Computed values

When tetrakis(ethylmethylamido)hafnium adsorbed on a full inhibitor layer of 3-hexyne (bound by hexyne → C6H9* + ½ H2; 2.7 per nm²) on clean (111) facet of Cu (supercell area of 1.48 nm²) is calculated with r2SCAN+rVV10, the nearest-neighbor distance from the molecule's N to inhibitor H is 2.61 Å, the height of the precursor's Hf relative to the undisturbed layer's topmost non-H atom is 3.1 Å and the net charge of the adsorbed molecule by Bader charge analysis is 0.01 e.